formula  symmetry  functional  remark  result
film of tetragonal PbTiO3 (210) on tetragonal KN3 (001)  -  r²SCAN+rVV10 with HSE06 band edges  -  band offset VBM(film) − VBM(substrate) -0.580 eV; band offset CBM(film) − CBM(substrate) -3.24 eV
Fm-3m Cu(111) on Fm-3m CaF2(111)  -  r²SCAN+rVV10  this method failed a lab check: work of separation  work per unit area to separate the interface into two free surfaces 0.435 J m⁻²
Sc3AlO6  R3  r2SCAN meta-GGA  -  computed VBM–CBM gap 4.9 eV
Os (0001) on a wurtzite-structured BeO (11−20) substrate  -  r²SCAN+rVV10  this method failed a lab check: a work of adhesion's change between two substrates  reversible work per unit area to separate the interface into two free surfaces 1.09 J m⁻²; W_ad (capped at 2γ_metal) 1.09 J m⁻²; contact angle 134 deg